compound & case & functional & remark & initial-state component of the Ti 2p3/2 binding energy shift with respect to the substrate line [eV] \\
\hline
clean (101) face of TiO$_{2}$ in the anatase structure & surface Ti atom (bonded to 4 O, and to 2 F of the adsorbate; 0.6 Å below the adsorbate-free surface's top heavy atom) beside reacted F2 (split into 2 × F (on Ti)), surface concentration Γ = 0.86 nm⁻² & r2SCAN ΔSCF on r2SCAN+rVV10 geometries & its lab check passed, but had no case like this; other products may be lower; less sure for a transition metal in a compound & 0.26 \\